Compound; System; Method; Remark; Bader charge on Se at the site of attack [e]; Bader effective charge of the departing Se atom [e]
amorphous As2Se3; reaction Se-Se + HF → Se-F + H-Se of one molecule with one Se-Se bond, at one 2.33 Å bond picked as typical, with the attacked Se bonded to 1 Se and 1 As, and the leaving Se to 1 Se and 1 As at an angle of 103° to the bond, before the molecule comes; r2SCAN+rVV10; a learned potential made the glass; -0.19; -0.14